CsGaO2 [I-42d, tetragonal] was studied in r2SCAN+U, where its volume per atom equals 17.8 A^3/atom. Within r2SCAN+rVV10, Na2Bi2Sc3F17 [P-1] is found to have a volume per atom of 15.1 A^3/atom.